Calculated properties

| compound | space group | case | theory | remark | result |
|---|---|---|---|---|---|
| amorphous In-Ga mixed oxide with a molar In-to-Ga ratio of 1:5 | - | Ga atom (neighbours O at 1.79, 1.85 and 2.00 Å; H at 1.52 Å; nearest metal Ga at 3.18 Å; 1.52 Å from the defect) at an O vacancy holding one H (charge -1; as H on metal; the missing O was bonded to 1 In and 2 Ga; nearest metals Ga at 1.8 Å, In at 2.1 Å, Ga at 2.1 Å, Ga at 3.4 Å and Ga at 3.6 Å) | HSE06 ΔSCF on r2SCAN geometries | not checked against measurements; a learned potential made the glass; metals trap two of the electrons, and in HSE06 such forms are almost never as stable as charge +1; without the cell's charged background, about 0.2 eV higher per unit of positive charge | Ga 2p XPS binding energy shift vs. the mean over Ga atoms in the defect-free film -1.06 eV |
| β-Ga2O3 | C2/m | C on O's site next to S on O's site, charge 0, on the O site with 3 Ga at 1.84 to 1.94 Å, atom: Ga with 5 O at 1.95 to 2.26 Å and 1 C at 1.98 Å, 2.0 Å from the defect | HSE06 ΔSCF on r2SCAN geometries | such values missed their lab check, which had only other elements | gallium 2p core-electron binding energy minus its value at the same site in the defect-free lattice -0.39 eV; Ga 2p binding energy minus its site-averaged value in the defect-free lattice -0.43 eV |
| amorphous Ga-Zn mixed oxide with a molar Ga-to-Zn ratio of 1:1 | - | Ga atom (with a share of the trapped electrons; neighbours O at 1.82, 1.90 and 2.00 Å; nearest metal Zn at 2.39 Å; 1.39 Å from the defect) at an O vacancy (charge 0; the missing O was bonded to 2 Ga and 1 Zn; nearest metals Ga at 1.4 Å, Zn at 1.8 Å, Ga at 2.0 Å, Zn at 3.1 Å and Zn at 3.2 Å) | LAK ΔSCF on r2SCAN geometries | not checked against measurements; a learned potential made the glass | Ga 2p XPS binding energy shift vs. the mean over Ga atoms in the defect-free film -0.71 eV |
| ZB GaAs | - | pair made of an arsenic vacancy and boron incorporated on the gallium sublattice, charge +3, atom: Ga with 3 As at 2.39 Å, 3.0 Å from the defect | r2SCAN ΔSCF | such values missed their lab check, which had only other elements; one k-point can split like atoms by about 0.3 eV; less sure, as charge may have moved towards the hole | Ga 2p BE shift vs. pristine crystal 1.15 eV; final-state contribution to the Ga 2p core-level shift relative to the perfect crystal -0.04 eV |
| amorphous InGaZnO_x (In/Ga/Zn molar ratio 1/4/1) | - | Ga atom (neighbours O at 1.82, 1.86, 1.87 and 1.91 Å; nearest metal In at 3.16 Å; 2.28 Å from the defect) at an O vacancy (charge +2; the missing O was bonded to 2 Ga and 1 Zn; nearest metals Zn at 2.0 Å, Ga at 2.3 Å, Ga at 2.6 Å, In at 3.0 Å and Ga at 3.7 Å) | HSE06 ΔSCF on r2SCAN geometries | not checked against measurements; a learned potential made the glass; includes a lasting rearrangement of the glass; without the cell's charged background, about 0.2 eV higher per unit of positive charge | Ga 2p XPS binding energy shift vs. the mean over Ga atoms in the defect-free film -0.33 eV |
| SiO2 on (1-100)-oriented GaN | - | Ga atom (bonded to 2 O at 1.78 to 2.12 Å and 2 N at 1.93 to 1.94 Å; 2.1 Å from the defect's centre; 0.6 Å into the GaN from the interface) at an N vacancy (charge +1; 0.6 Å into the GaN from the interface) in a stack | PBEsol ΔSCF on HSE06 geometries | atoms' shifts narrowly missed their lab check; one small model of the interface; atoms move off their sites | Ga 2p CLS vs. the mean BE in the defect-free GaN interior 1.13 eV; initial-state (IS) core-level shift ΔEIS of Ga 2p, with the mean binding energy inside the defect-free GaN taken as zero 0.73 eV; screening contribution to the Ga 2p core-level shift, referenced to the average inside the GaN without the defect 0.40 eV |
| amorphous Ga-Zn mixed oxide with a molar Ga-to-Zn ratio of 2:1 | - | Ga atom (neighbours O at 1.83, 1.87 and 1.91 Å; H at 1.65 Å; nearest metal Zn at 2.89 Å; 1.65 Å from the defect) at an O vacancy holding one H (charge -1; as H on metal; the missing O was bonded to 2 Ga and 1 Zn; nearest metals Ga at 1.4 Å, Zn at 1.8 Å, Ga at 2.2 Å, Ga at 3.1 Å and Ga at 3.2 Å) | HSE06 ΔSCF on r2SCAN geometries | not checked against measurements; a learned potential made the glass; metals trap two of the electrons; without the cell's charged background, about 0.2 eV higher per unit of positive charge | Ga 2p XPS binding energy shift vs. the mean over Ga atoms in the defect-free film 0.49 eV |
| amorphous InGaZnO_x (In/Ga/Zn molar ratio 5/1/3) | - | Ga atom (neighbours O at 1.88, 1.93, 1.97, 2.00, 2.02 and 2.22 Å; nearest metal Ga at 2.96 Å), defect-free, quenched sample 6 | LAK ΔSCF on r2SCAN geometries | not checked against measurements; a learned potential made the glass | Ga 2p XPS binding energy shift vs. the mean over Ga atoms in the defect-free film -0.17 eV |
| amorphous InGaZnO_x (In/Ga/Zn molar ratio 2/3/1) | - | Ga atom (with a share of the trapped electrons; neighbours O at 1.86, 1.90 and 1.93 Å; nearest metal In at 2.69 Å; 4.2 Å from the defect) at an O vacancy holding one H (charge -1; as H on metal; the missing O was bonded to 1 In, 1 Ga and 2 Zn; nearest metals Zn at 1.8 Å, Zn at 1.9 Å, Ga at 2.1 Å, In at 2.4 Å and In at 3.4 Å) | LAK ΔSCF on r2SCAN geometries | not checked against measurements; a learned potential made the glass; metals trap two of the electrons, and in HSE06 such forms are almost never as stable as charge +1; without the cell's charged background, about 0.2 eV higher per unit of positive charge | Ga 2p XPS binding energy shift vs. the mean over Ga atoms in the defect-free film -0.63 eV |